compound, symmetry, theory, remark, heat of formation [eV atom⁻¹], expt.
rhombohedral HfTiSnS6, R3, MS1, doubtful: it includes the strain energy of another functional's geometry, -1.07, -
tetragonal AgZnPS4, I-4, LDA, doubtful: it includes the strain energy of another functional's geometry, -0.45, -
hexagonal LaNiPt3Ga6, P-6m2, r2SCAN, -, -0.75, -
monoclinic K8CoCuP4, P2/m, MACE-MPA-0 (machine-learned potential), -, -0.26, -
orthorhombic WMoIrAg, Pmma, PET-OMat-S (machine-learned potential), -, 0.16, -
monoclinic ordered Zr0.5Ti0.5Ag4, C2/m, r2SCAN, -, 0.02, -
tetragonal Ti4AgZn, P4/mmm, BEEF-vdW, doubtful: it includes the strain energy of another functional's geometry, -0.08, -
hexagonal Zr6MnIn2, P-62m, r2SCAN-L, -, -0.21, -
monoclinic Sc2Al3Ge2, C2/m, r2SCAN+SOC, doubtful: it includes the strain energy of another functional's geometry, -0.53, -
Cd3PbTa4O14, R-3m, HSE06, -, -2.37, -
monoclinic Ba3In2BiSb3, Cm, AM05, doubtful: it includes the strain energy of another functional's geometry, -0.76, -
hexagonal V4ZnC2S, P-6m2, PBEsol, -, -0.65, -
rhombohedral Hf4TiV2N7, R3m, PET-OMat-S (machine-learned potential), not the ground state, -1.56, -
monoclinic BiIn2SbTe6, Pm, r2SCAN+D4, -, -0.29, -
monoclinic NbSn2S4Se2, C2/m, HSE06+D3(BJ), doubtful: it includes the strain energy of another functional's geometry, -0.65, -
monoclinic BaIrSO, P21/m, mBEEF, doubtful: it includes the strain energy of another functional's geometry, -1.37, -
Zr3Ni4Si4, Immm, PBEsol, -, -0.97, -
triclinic ordered Cu2HgSiS2Te0.5Se1.5, P1, PET-OMat-S (machine-learned potential), -, -0.30, -
monoclinic Cd2TaNbO7, Cm, r2SCAN-L, doubtful: it includes the strain energy of another functional's geometry, -2.33, -
monoclinic ZrMoO5, C2/c, HSE06, doubtful: it relaxed to a cell whose proportions differ from the given one's by over 8%, -2.57, -
Sc6N5, C2/m, PBEsol, -, -1.93, -
tetragonal BaIn6Ga2, P4/mmm, MS-B86bl, -, -0.19, -
cubic MnRuNiAl, F-43m, MACE-MPA-0 (machine-learned potential), -, -0.38, -
hexagonal Y2PtAs2, P63mc, r2SCAN-L, doubtful: it includes the strain energy of another functional's geometry, -1.40, -
Sr5Ga2Bi, I4/mcm, HSE06, -, -0.55, -
monoclinic ordered Ta0.25Nb0.75Se0.25S2.75, Pm, r2SCAN+D3(BJ), -, -1.00, -
monoclinic ordered Cd0.4Hg0.2Zn0.4S, Cm, HSE06, -, -0.70, -
triclinic ordered KSbS0.5Te0.5Se, P1, r2SCAN, -, -0.77, -
KBiS2, P-3m1, PET-OMat-S+D3(BJ) (machine-learned potential), -, -0.90, -
monoclinic BaLa2SnO6, P21/c, r2SCAN, -, -2.96, -
orthorhombic Bi2O3, Pbcn, PBEsol, -, -1.23, "Bi2O3 (monoclinic, P21/c): formation enthalpy -574 kJ/mol, or -1.19 eV/atom (298 K)"
Ti2TaSi5Ge, P1, r2SCAN+D3(BJ), -, -0.54, -